Simulation summary

Within DFT-PBEsol, HfZr3Ta2N6 (Cm, No. 8) is found to have a density of states N(E) averaged over approximately EF ± 0.4 eV of 0.335 states/eV per atom.

S at the O position in CaNi3O4 (Pm-3n, No. 223) (1/16 substitution) was studied in DFT-PBEsol, where its density of states N(E) averaged over approximately EF ± 0.4 eV equals 0.414 states/eV per atom.

Within BEEF-vdW, NbW3C4 (Fmm2, No. 42) is found to have a density of states N(E) averaged over approximately EF ± 0.4 eV of 0.384 states/eV per atom.

Within DFT-HSE06, HfZr2N (Immm, No. 71) is found to have a density of states N(E) averaged over approximately EF ± 0.4 eV of 0.390 states/eV per atom.

ZrTi2InB (P2/m, No. 10) was studied in GAM, where its density of states N(E) averaged over approximately EF ± 0.4 eV equals 0.655 states/eV per atom.

Within optB88-vdW, Sc10Ga3As3 (P-62m, No. 189) (remark: doubtful: the average over energy may be far from the value at the Fermi level itself, and can even change the other way) is found to have a density of states N(E) averaged over approximately EF ± 0.4 eV of 0.771 states/eV per atom.

Within DFT-PBEsol, Y2Ag (P-62m) is found to have a density of states N(E) averaged over approximately EF ± 0.4 eV of 0.983 states/eV per atom.

A neutral Ba monovacancy (next to 10 Ba and 2 La) in Ba8La (I4/mmm, No. 139) (27-atom host supercell) was studied in HISS, where its density of states N(E) averaged over approximately EF ± 0.4 eV equals 1.443 states/eV per atom.

A neutral Ba monovacancy in BaZn3Ga (I4mm, No. 107) (25-atom host supercell) was studied in SOGGA, where its density of states N(E) averaged over approximately EF ± 0.4 eV equals 0.529 states/eV per atom.

Within DFT-r2SCAN, NaTi5Se8 (C2/m, No. 12) is found to have a density of states N(E) averaged over approximately EF ± 0.4 eV of 0.669 states/eV per atom.

HfLi3AuHg (P3m1) was studied in DFT-HSE06, where its density of states N(E) averaged over approximately EF ± 0.4 eV equals 0.440 states/eV per atom.

Within DFT-PBEsol, Sc6InS4 (P2_1/m, No. 11) is found to have a density of states N(E) averaged over approximately EF ± 0.4 eV of 0.561 states/eV per atom.

A neutral Mo monovacancy (site 1 of 3) in Mo5RuIrAl (Pmm2, No. 25) (32-atom host supercell) was studied in r2SCAN+SOC, where its density of states N(E) averaged over approximately EF ± 0.4 eV equals 0.725 states/eV per atom.

Mn4FeGe3 (P-31m, No. 162) was studied in MS2, where its density of states N(E) averaged over approximately EF ± 0.4 eV equals 0.467 states/eV per atom, its spin polarization around the Fermi energy equals -24.55 % and its largest local spin magnetic moment μ_spin equals 3.376 Bohr magnetons.

A neutral Rh vacancy (4-fold site) in Ti2FeRh5B2 (P4/mbm) (40-atom cell) was studied in DFT-r2SCAN (remark: doubtful: the cells may be in different spin or electronic states, so their differences needn't come from the stated change), where its density of states N(E) averaged over approximately EF ± 0.4 eV equals 0.594 states/eV per atom, its spin polarization around the Fermi energy equals -8.09 % and its total magnetic moment per cell equals 20.16 Bohr magnetons.

Within optB88-vdW, ordered Ta0.5Nb0.5W2 (P-3m1, No. 164) is found to have a density of states N(E) averaged over approximately EF ± 0.4 eV of 0.492 states/eV per atom.

Within BEEF-vdW, TiTa2W5 (I4/mmm, No. 139) is found to have a density of states N(E) averaged over approximately EF ± 0.4 eV of 0.884 states/eV per atom.

LuIr3B2 (P6/mmm, No. 191) was studied in DFT-HSE06, where its density of states N(E) averaged over approximately EF ± 0.4 eV equals 0.223 states/eV per atom.

A neutral In monovacancy in Mg3Au2In (Pmc2_1, No. 26) (24-atom host supercell) was studied in DFT-PBEsol, where its density of states N(E) averaged over approximately EF ± 0.4 eV equals 0.334 states/eV per atom.

Li at the Zn position (14-fold site) in NbCu2Zn3 (P4/mmm, No. 123) (1/12 substitution) was studied in DFT-HSE06, where its density of states N(E) averaged over approximately EF ± 0.4 eV equals 0.292 states/eV per atom.

A neutral N monovacancy (site 4 of 5) in In5GaN5Sb (P3m1, No. 156) (36-atom host supercell) was studied in WC, where its density of states N(E) averaged over approximately EF ± 0.4 eV equals 0.159 states/eV per atom.

Within r2SCAN+SOC, Ag8As (I4/mmm, No. 139) is found to have a density of states N(E) averaged over approximately EF ± 0.4 eV of 0.288 states/eV per atom.

Within SCAN, CaLaRu2Sn2 (P4mm, No. 99) is found to have a density of states N(E) averaged over approximately EF ± 0.4 eV of 0.525 states/eV per atom.

Hf2Si (I4/mcm, No. 140) was studied in HSE12+SOC, where its density of states N(E) averaged over approximately EF ± 0.4 eV equals 0.271 states/eV per atom.